DFT results

A two-dimensional structure of Pb8 S3 Se5 was studied in HSE06 (remark: doubtful: it includes the strain energy of another functional's geometry), where its mixing enthalpy ΔH_mix with respect to PbSe and PbS in the same 2D structure equals 0.688 meV per atom.

A two-dimensional structure of Pb4 S3 Se1 was studied in LDA (remark: doubtful: it includes the strain energy of another functional's geometry), where its mixing enthalpy ΔH_mix with respect to PbSe and PbS in the same 2D structure equals 8.343 meV per atom.